{"compound": "LaRuGe2", "space_group": "Pnma", "method": "r2SCAN", "absorption of a small sphere in water (400 to 700 nm) [μm²/μm³]": 16, "absorption of a small sphere in water (700 to 1350 nm) [μm²/μm³]": 5.3}
{"compound": "orthorhombic PdRuNb", "space_group": "#63", "method": "r2SCAN", "absorption of a small sphere in water (400 to 700 nm) [μm²/μm³]": 7.2, "absorption of a small sphere in water (700 to 1350 nm) [μm²/μm³]": 3.0}
{"compound": "monoclinic SnSc4Te4", "space_group": "#12", "method": "r2SCAN+rVV10", "absorption of a small sphere in water (400 to 700 nm) [μm²/μm³]": 14, "absorption of a small sphere in water (700 to 1350 nm) [μm²/μm³]": 4.1}
{"compound": "tetragonal Bi4Pt", "space_group": "#88", "method": "r2SCAN+rVV10", "absorption of a small sphere in water (400 to 700 nm) [μm²/μm³]": 12, "absorption of a small sphere in water (700 to 1350 nm) [μm²/μm³]": 3.7}
{"compound": "tetragonal Pd2BaAs2", "space_group": "#139", "method": "r2SCAN", "absorption of a small sphere in water (400 to 700 nm) [μm²/μm³]": 23, "absorption of a small sphere in water (700 to 1350 nm) [μm²/μm³]": 9.7}
{"compound": "tetragonal Sn8AlLa2", "space_group": "#123", "method": "r2SCAN", "absorption of a small sphere in water (400 to 700 nm) [μm²/μm³]": 13, "absorption of a small sphere in water (700 to 1350 nm) [μm²/μm³]": 2.5}
{"compound": "monoclinic Y6Te5Se", "space_group": "#12", "method": "r2SCAN+rVV10", "absorption of a small sphere in water (400 to 700 nm) [μm²/μm³]": 26, "absorption of a small sphere in water (700 to 1350 nm) [μm²/μm³]": 9.2}
{"compound": "orthorhombic PtNb2Ti3", "space_group": "#65", "method": "r2SCAN", "absorption of a small sphere in water (400 to 700 nm) [μm²/μm³]": 13, "absorption of a small sphere in water (700 to 1350 nm) [μm²/μm³]": 3.5}